Calculated properties

compound  case  theory  remark  ΔE$_{seg}$ vs. mid-slab site (< 0 if segregation is favored) [eV per Al]
a free-standing (001) film of 6 cation layers cut from polar orthorhombic (Pca21) ZrO2  polar axis c, 1×2 cell, with 2 × (OH⁻ added on the positive face and H⁺ added on the negative face), doped with 1 Al for Zr and 1 interstitial H per 53 Å² cell, dopants in the outermost cation layer at the polarization's negative face  PBEsol on r2SCAN+rVV10 geometries  the same calculation in r2SCAN+rVV10 missed its lab check  -1.282
free-standing (101) slab of tetragonal (P42/nmc) HfO$_{2}$ with 6 cation layers  indexed on a 3.6 × 3.6 × 5.2 Å cell, bare, doped with 1 Al for Hf and 1 interstitial H per 45 Å² cell, dopants in the outermost cation layer  r2SCAN on r2SCAN+rVV10 geometries  the same calculation in r2SCAN+rVV10 missed its lab check; includes the doped film's leaving its phase; the doped film is only metastable with the dopants in the middle  -2.396